Calculated properties

## Pb₃S₂Se [C2/m], (100) face, 19.3-Å-thick slab
PET-MAD-S 1.6 (machine-learned potential) results
surface energy: 0.39 J m⁻²